Computed values

Calculations on K at the Mg position (KMg) in MgO (charge state -1) with r2SCAN + T-matrix (remark: not checked against measurements; the defect's scattering is probably a little low; a charged defect's resonance can depend on the cell's size) yield a lowest resonant phonon-scattering frequency, sharp or broad, from the scattering phase shifts of 7.0 THz.